- a-Al₂O₃ (7.2 OH/nm²), SiH3Cl adsorbed, 1.11 nm² cell: r2SCAN+rVV10 (remark: includes a surface proton's move; one patch of a glass that a learned potential made; the slab has a lower form) shortest distance from the molecule's Si to the surface's O 1.92 Å, shortest distance from the molecule's Cl to the surface's H 2.14 Å, relative lengthening of the molecule's most elongated Si-Cl bond upon adsorption 14 %, net charge of the adsorbed molecule by Bader charge analysis 0.02 e